With PBE0@PBE, we obtain for a two-dimensional crystal of WMoSe2Te2 (#6) (3 ML) a calculated E_g of 2.11 eV.
With DFT-PBEsol, we obtain for a neutral vacant platinum site (Va_{Pt}) (next to 6 Ga and 7 Pt) in Pt5Ga3 (#65) (Ga-rich case, periodic cell with 32 atoms) a ΔE_f of 0.09 eV.